First-principles data

compound; space group; functional; result; observed
ZnGeO3 ilmenite; -; HSE06 hybrid DFT; "lattice constant a 4.968 Å; lattice constant c 13.92 Å; density 6.229 g/cm³; mean distance to the nearest neighbour 1.895 Å; shortest distance from Zn to its first shell of neighbours 2.003 Å; longest distance from Zn to its first shell of neighbours 2.003 Å"; a = 4.957, c = 13.86 Å (ilmenite type, high-pressure phase)
Cs2Na2HfSe4; C222; r2SCAN meta-GGA; volume 37.3 Å³/atom; -